Computed values

ScCoPtAg (Pmmm) by PBEsol (remark: doubtful: the cell and its end members may not have kept one structure) → energy relative to the composition-weighted average of ScPt2Ag and ScCo2Ag in their P4/mmm forms 6.120 meV per atom